DFT results

formula; space group; case; functional; remark; result
Ca2PdNiZn; Imm2, #44; -; r²SCAN; -; lowest q = 0 optical phonon frequency ν_opt (minus sign if imaginary) 103.3 cm^-1
LaZnGe; P4/nmm, #129; -; HISS; -; lowest q = 0 optical phonon frequency ν_opt (minus sign if imaginary) 42.17 cm^-1
Cd2STe; R3m, #160; -; GGA-PBEsol; -; lowest q = 0 optical phonon frequency ν_opt (minus sign if imaginary) 22.95 cm^-1
MgY4Se7; Cm, #8; -; GGA-PBEsol; -; lowest q = 0 optical phonon frequency ν_opt (minus sign if imaginary) 41.68 cm^-1
Ni5Ag; P4/mmm, #123; keeping the Pd5Ag lattice; HSE; doubtful: a control may not isolate what it is meant to, or may not be quite as described; lowest q = 0 optical phonon frequency ν_opt (minus sign if imaginary) -184.7 cm^-1
Si7C; I-42m, #121; P = 5 GPa; r²SCAN; -; "lowest q = 0 optical phonon frequency ν_opt (minus sign if imaginary) 175.0 cm^-1; isotropic average of the lattice thermal conductivity tensor at 300 K 103.3 W/mK; in-plane (⊥ c) lattice thermal conductivity at 300 K 108.3 W/mK; c-axis κ_lat at 300 K 93.48 W/mK; mean κ_lat of the monoisotopic crystal at T = 300 K 109.2 W/mK"
Zn6STe5; C222, #21; -; GGA-PBEsol; -; lowest q = 0 optical phonon frequency ν_opt (minus sign if imaginary) 50.56 cm^-1
NbPd4; I4/m; -0.5% biaxial strain in the (001) plane; PET-OMat-S (machine-learned potential); -; lowest q = 0 optical phonon frequency ν_opt (minus sign if imaginary) 128.7 cm^-1